DFT results

When a sheet of WSeTe in P-3m1, trigonal (number of layers: 2) is calculated with rVV10, the electron affinity is 3.46 eV. We ran r²SCAN+D3(BJ)-ATM on a sheet of 2H-stannic sulfide (number of layers: 2) and found that its electron affinity is 5.16 eV. In the lab, SnS2 (P-3m1) shows an electron affinity of 4.2 eV. We ran PBEsol on the (11-20) surface of Sn2GeSi in P3m1 (6.4 Å film, hydrogen-capped) and found that its electron affinity is 3.49 eV. We ran PBEsol on a (010) slab of LaAsTe in Pnma, orthorhombic (film thickness 8.3 Å) and found that its electron affinity is 3.54 eV. When a (100) slab of stishovite (silicon(IV) oxide) in P42/mnm, tetragonal (film thickness 6.3 Å) is calculated with LDA, the electron affinity is 4.52 eV. In the lab, SiO2 (phase not stated) shows an electron affinity of 0.9 eV. When the (11-20) surface of MgZnO2 in R-3m (9.0 Å film) is calculated with PBEsol, the electron affinity is 3.69 eV. We ran PBEsol on a (11-20) slab of AgHF2 (silver hydrogen difluoride) in R-3m, rhombohedral (film thickness 3.7 Å) and found that its electron affinity is 3.95 eV. When a (010) slab of In2Al2N3P in Cm, monoclinic (film thickness 8.8 Å) is calculated with RPBE+D3, the electron affinity is 4.18 eV. When a (110) slab of cubic gallium mononitride (film thickness 11.3 Å) is calculated with PBE, the electron affinity is 4.32 eV. When GaN (P63mc) is measured, the electron affinity is 4.1 eV (n-type). We ran PBE on the (001) surface of monoclinic HfO2 in P21/c (5.2 Å film) (remark: doubtful: the cells may differ in a second way, such as a distortion that only some of them made, so their differences needn't come from the stated change) and found that its electron affinity is 2.65 eV. As measured, HfO2 (phase not stated) has an electron affinity of 2.7 eV. We ran LDA on the (010) surface of orthorhombic MgGeN2 in Pna21 (10.0 Å film) and found that its electron affinity is 3.80 eV. When the (100) surface of NaAlSi in P4/nmm (4.1 Å film) is calculated with RPBE, the electron affinity is 2.71 eV. When a (100) slab of TiSiO4 (titanium orthosilicate) in Pmn21, orthorhombic (film thickness 4.2 Å) is calculated with PBEsol, the electron affinity is 6.04 eV. We ran r²SCAN+D4 on a sheet of InGaSe2 in P-3m1, trigonal (number of layers: 2) and found that its electron affinity is 4.25 eV. When a (11-20) slab of wurtzite aluminium antimonide (film thickness 6.5 Å) is calculated with PBEsol, the electron affinity is 4.58 eV. Experimentally, AlSb (zincblende, F-43m) has an electron affinity of 3.65 eV. When a (11-20) slab of rosiaite (lead metaantimonate) (film thickness 10.8 Å) is calculated with PBEsol, the electron affinity is 5.02 eV. When a (010) slab of Na5LiC6 in Imm2, orthorhombic (film thickness 6.1 Å) is calculated with r²SCAN+D3(BJ)-ATM, the electron affinity is 0.94 eV. We ran PBE+D3(BJ) on a sheet of WSSe in Cm (1 layer) (remark: doubtful) and found that its electron affinity is 3.67 eV. We ran LDA on a (11-20) slab of ScAlO3 (scandium orthoaluminate) in R3c, rhombohedral (film thickness 5.0 Å) and found that its electron affinity is 2.84 eV. When a (100) slab of HfZrO4 (hafnium zirconate) in C2/m, monoclinic (film thickness 5.9 Å) is calculated with PBE (remark: doubtful: the cells may differ in a second way, such as a distortion that only some of them made, so their differences needn't come from the stated change), the electron affinity is 2.60 eV. We ran WC on the (100) surface of gamma-P3N5 in Imm2 (3.9 Å film) and found that its electron affinity is 4.79 eV. When the (001) surface of GeSiO4 in P21 (21.1 Å film) is calculated with PBEsol, the electron affinity is 5.42 eV. When a (001) slab of ScInN2 in I41/amd, tetragonal (film thickness 4.5 Å) is calculated with PBEsol, the electron affinity is 3.80 eV. When a (110) slab of SnSiGe2 in I-42d, tetragonal (8.2 Å thick hydrogen-passivated film) is calculated with HSE06@PBE, the electron affinity is 3.16 eV.